Calculated properties

Mo Σ7 (321)[-111] symmetric tilt GB (bcc) containing Pd, solute concentration at the boundary of 1 atom/0.93 nm² / PBEsol (remark: the same calculation in r2SCAN missed its lab check) / min E_seg vs. substitutional solute in bulk Mo (E_seg < 0: segregation favored) -1.06 eV